Calculated properties

1. AlGaIn2N4 [I-4], biaxially strained by +1.5% in the (001) plane: PBEsol total energy per atom referenced to zero strain 3.238 meV per atom, mean in-plane normal stress in the tension-positive convention 2.696 GPa
2. SnCdCu2 [P-6m2], biaxially strained by +1.2% in the (11-20) plane: PBEsol (remark: doubtful) total energy per atom referenced to zero strain 0.732 meV per atom